Simulation summary

When N on Te's site in Cu2TiTe3 (space group C2/m) (site 4i at 0.09 0 0.83) is calculated with r2SCAN with HSE06 band edges, the charge-state transition level (0/-) referenced to the VBM is 0.01 eV and the charge-state transition level (0/-) under the CBM is 0.38 eV.
We ran r2SCAN with HSE06 band edges on antisite F on the O sublattice in FMoO4Tm (space group C2/m) (Wyckoff 4i, at 0.26 0 0.45 in direct coordinates) (remark: further charges may be stable) and found that its number of unpaired electrons per defect of charge +1 is 0.00 and its number of unpaired electrons per defect of charge 0 is 1.
We ran r2SCAN+rVV10 on a random alloy of Hg0.633Ge0.367Te (space group F-43m) (remark: The cell didn't keep the structure that is given, since its atoms moved up to 1.7 Å from their sites and it was strained by 25%, so its values are those of a distorted form) and found that its mean Hg–Te bond distance in the given structure is 3.01 Å and its mean Ge–Te bond distance in the given structure is 2.94 Å.
We ran r2SCAN with HSE06 band edges on Te on Bi's site in Y3BiO3 (space group C2/m) (in the growth that favours it most) and found that its midgap formation energy is 0.17 eV.
We ran HSE on N on Te's site in Hg2BeTe3 (space group Cmc21) (site 4a at 0 0.37 0.84) and found that its charge-state transition level (0/-) referenced to the VBM is 0.02 eV and its charge-state transition level (0/-) under the CBM is 1.20 eV.
We ran r2SCAN+rVV10 with HSE06 band edges on a Ba-for-Rb substitution in Br5Cs2Rb3 (space group C2/m) (2a site (0, 0, 0), most favorable growth conditions for the defect) and found that its formation energy (charge +1, Fermi level at VBM) is -4.53 eV and its formation energy (charge 0, Fermi level at VBM) is 0.45 eV.
We ran r²SCAN on a dilute Co impurity in BiO2Y2 (space group I4/mmm) (remark: it replaces Bi; with a chemical potential of -0.93 eV for the replaced atom) and found that its solution enthalpy referenced to the pure solute element is 2.28 eV.
We ran r2SCAN+U on a (100)-oriented surface of nickel selenite (space group Pnma) (2 O termination above O, from the bulk band edges) and found that its EA is 4.37 eV.
When a (11-20)-oriented surface of magnesium hexafluorotitanate (space group R-3) (half a layer of F termination above half a layer of F and F) is calculated with r²SCAN, the Δz of surface F (positive away from the slab center) is 0.12 Å.
We ran HSE on F interstitial migration in 4H-silicon carbide (charge state -1) (remark: this method missed its lab check) and found that its E_mig (within the (0 0 1) plane) is 2.47 eV.
When Cl6Hg2Pb (space group P-1) is calculated with r2SCAN+rVV10, the exfoliation energy E_exf with the layer frozen at its bulk geometry is 26.3 meV/Å^2, the bulk interlayer spacing is 9.42 Å and the shortest interlayer contact is 3.13 Å.
When a statistically disordered mixed crystal of Sn0.881Si0.119O2 (space group P42/mnm) is calculated with r²SCAN, the average Sn–O nearest-neighbor distance is 2.06 Å and the average Si–O nearest-neighbor distance is 1.85 Å.
When an O vacancy defect in Be3O4Sr (space group P-62c) (Wyckoff 2d, x = 2/3, y = 1/3, z = 0.25, chemical potentials most favourable to this defect) is calculated with r2SCAN with HSE06 band edges (remark: further charges may be stable), the midgap formation energy is -0.45 eV.
When a C-for-O substitution in ε-silver vanadium oxide (Wyckoff 4i, at 0.32 0 0.36 in direct coordinates) is calculated with r2SCAN with HSE06 band edges (remark: further charges may be stable), the ZPL (h⁺ capture at q = +3) is 1.09 eV, the Franck–Condon relaxation energy on hole trapping by the +3 charge state is 0.77 eV, the mean phonon energy of the q → q + 1 hole-capture transition with q = +3 is 77 meV and the classical barrier ΔEb for non-radiative hole capture in the +3 charge state is 0.03 eV.
When a (0001)-oriented surface of Ga3Ti2Zr3 (space group P63/mcm) (half a layer of Ti termination above Zr3Ga3) is calculated with r²SCAN, the atom-projected moment m of the Ti atoms closest to the surface is 1.26 μ_B.
When a Ge-for-As substitution in orpiment (arsenic trisulfide) (space group P21/c) (4e Wyckoff site, (x, y, z) = (0.38, 0.18, 0.01)) is calculated with r2SCAN+rVV10 with HSE06 band edges, the charge-state transition level (0/-) referenced to the VBM is 1.09 eV and the charge-state transition level (0/-) under the CBM is 1.63 eV.
We ran DD-RSH-CAM on P on Si's site in K2NiF4-type Ca2SiO4 (space group I4/mmm) and found that its charge-state transition level (+/-) referenced to the VBM is 6.05 eV and its charge-state transition level (+/-) under the CBM is 1.88 eV.
We ran r²SCAN on a (111)-oriented surface of NTaTi3 (space group Pm-3m) (Ti3Ta termination above N and, on the other side, N termination above Ti3Ta) and found that its average surface energy is 2.80 J/m^2 and its isotropic part of the mean tensile surface stress is 0.2 N/m.
When Ca on Hf's site next to La on Hf's site in monoclinic HfO2 (space group P21/c) is calculated with r²SCAN (remark: the host may rearrange around Ca_Hf–La_Hf(0); the host may rearrange around Ca_Hf–La_Hf(-1)), the charge-state transition level (0/-) referenced to the VBM is 0.14 eV.
We ran HSE on a Nb interstitial in Mg3Nb2O8 (space group Cmce) and found that its charge-state transition level (0/-) referenced to the VBM is 5.14 eV, its charge-state transition level (0/-) under the CBM is 0.97 eV, its charge-state transition level (-/2-) referenced to the VBM is 5.39 eV, its charge-state transition level (-/2-) under the CBM is 0.72 eV, its charge-state transition level (2-/3-) referenced to the VBM is 5.78 eV and its charge-state transition level (2-/3-) under the CBM is 0.33 eV.
When antisite Hf on the Ca sublattice in CaHfO7Ti2 (space group P-1) (Wyckoff 2i, at 0.25 0.5 0.5 in direct coordinates) is calculated with r2SCAN with HSE06 band edges (remark: further charges may be stable), the ZPL (h⁺ capture at q = +1) is 3.77 eV, the Franck–Condon relaxation energy on hole trapping by the +1 charge state is 0.91 eV, the mean phonon energy of the q → q + 1 hole-capture transition with q = +1 is 73 meV, the lower limit of the Huang-Rhys parameter for hole capture at q = +1 is 12.4, the classical barrier ΔEb for non-radiative hole capture in the +1 charge state is 2.23 eV and the luminescence peak if a centre of charge +1 captures a hole radiatively is 2.85 eV.
We ran r²SCAN on the (110) surface of Ga4As3P (space group P-43m) (ending in Ga2As2 over Ga2AsP and, on the other side, ending in Ga2AsP over Ga2As2) and found that its average surface energy is 0.76 J/m^2, its energy separation of unfilled surface states below the conduction-band bottom is 0.12 eV and its isotropic part of the mean tensile surface stress is 0.6 N/m.
When a (110)-oriented surface of rutile zinc fluoride (F termination above Zn2F2, from the bulk band edges) is calculated with HSE, the EA is 4.26 eV.
We ran r2SCAN+rVV10 on a (001)-oriented surface of K2NiF4-type rubidium tetrachlorocadmate (Cl termination above Rb) and found that its surface energy σ is 0.17 J/m^2.